formula & symmetry & measured & functional & bulk modulus [GPa] \\
\hline
Hf2 Mo1 N6 Zr3 & P-62m & - & DFT-PBEsol & 280 \\
Ag2 Br4 Cl2 Hf1 & C2/m & - & PET-OMAD-S+D3(BJ) (machine-learned potential) & 24 \\
C4 V3 Zr1 & Pm-3m & - & DFT-HSE06 & 298 \\
MgO & P42/mnm & MgO (Fm-3m): bulk modulus = 163 GPa (300 K, adiabatic) & DFT-r2SCAN & 121 \\
S4 Si1 Ti1 & I41/amd & - & PET-OMat-S (machine-learned potential) & 79 \\
As1 Na4 P1 Zn1 & R3m & - & DFT-PBEsol & 24 \\
In6P2AsSb3 & P3m1 & - & SevenNet-l3i5 (machine-learned potential) & 41 \\
thallium tin triiodide (TlSnI3) & R-3 & - & rVV10 & 17 \\
Ge1 Pb3 & I-42d & - & MACE-MPA-0 (machine-learned potential) & 29 \\
C5 Si7 & P31m & - & Tersoff (force field) & 297 \\
HfPtCuIn & F-43m & - & DFT-PBEsol & 165 \\
MoWO3 & R3c & - & DFT-HSE06 & 320 \\